First-principles data

* diamond cubic Si, fluorine–oxygen defect pair (F(i)–O(i)), charge 0, spin 1/2, about Cs symmetry, nucleus: Si with 4 Si at 2.31 to 2.37 Å and 1 F at 2.49 Å, 2.33 Å from the atom with the most spin: DFT-HSE06 (remark: this charge is never the stable one; the isotropic part lacks core polarization) Fermi-contact hyperfine coupling a for silicon-29 -51.8 MHz, ²⁹Si dipolar hyperfine coupling T (A∥ = a_iso + 2T) -2.06 MHz